Computed values

Q: What does GW (G0W0@r2SCAN) give for AgCu₂PS₄ in Pmn2₁?
A: The theoretical least direct gap is 2.51 eV, the theoretical band gap with spin-orbit coupling is 2.39 eV and the theoretical least direct gap with spin-orbit coupling is 2.50 eV.

Task: estimate the r2SCAN+U result for Ni2FeRhO6 in R3.
Answer: rms displacement at 298 K (Ni, c) 0.063 Å, rms displacement at 298 K (Ni, perpendicular to c) 0.060 Å, rms displacement at 298 K (Fe, c) 0.066 Å, rms displacement at 298 K (Fe, perpendicular to c) 0.064 Å, rms displacement at 298 K (Rh, c) 0.052 Å and rms displacement at 298 K (Rh, perpendicular to c) 0.051 Å

Q: What does r2SCAN with spin–orbit coupling give for BCo₂Ga₂La in P4/mmm?
A: The orbital moments (spins along c, La) is -0.004 μB, the orbital moments (spins along c, B) is -0.005 μB and the orbital moments (spins along a, La) is 0.005 μB.

Task: estimate the HSE06 result for the As_In defect in luzonite-type As₄GaIn₃ in P-43m (remark: further charges may be stable).
Answer: transition level above valence band (+2/+1) 0.44 eV and transition level below conduction band (+2/+1) 0.14 eV

Task: estimate the r2SCAN+rVV10 result for P₄Rb₆Re in P6₃mc.
Answer: net magnetic moment 0.00 μB/atom

Task: estimate the GW (G0W0@r2SCAN) result for CuS₂Y in P2₁2₁2₁.
Answer: theoretical band gap 2.25 eV

Task: estimate the DD-RSH-CAM result for the Vac_Ba defect in BBa₂BrO₃ in P-3m1 (Wyckoff position 2d (1/3, 2/3, 0.07)).
Answer: transition level above valence band (0/-1) 1.59 eV

Q: What does r2SCAN give for the Vac_Al–Sr_La complex in rhombohedral perovskite AlLaO₃ (remark: a level of Sr_La–v_Al may be missing)?
A: The metastable transition level above valence band (-1/-2) is 0.67 eV, the metastable transition level above valence band (-2/-3) is 0.35 eV and the metastable transition level above valence band (-3/-4) is 0.49 eV.